Simulation summary

According to HSE06, a neutral interstitial fluorine atom in Cr₃GaHfSe₈ (space group R3m, No. 160) (26-atom supercell) (remark: doubtful: the moment doesn't fit the electron count, so bands are partly filled on this k-mesh) has a computed energy of the lowest unoccupied state relative to the highest occupied state of 0.000 eV, a net μ_spin per cell of 18.75 μ_B and a highest spin magnetic moment among all atomic sites of 3.502 μ_B.